| compound | case | theory | quadrupolar coupling constant CQ for nitrogen-14 [MHz] | Voronoi atomic spin population ρ [electrons] |
|---|---|---|---|---|
| beta-Si3N4 | Cr_Si center, charge +1, spin 1/2, about Cs symmetry, nucleus: N with 2 Si at 1.76 Å and 1 Cr at 1.79 Å, 1.79 Å from the atom with the most spin | r2SCAN on HSE06 geometries | -1.63 | 0.040 |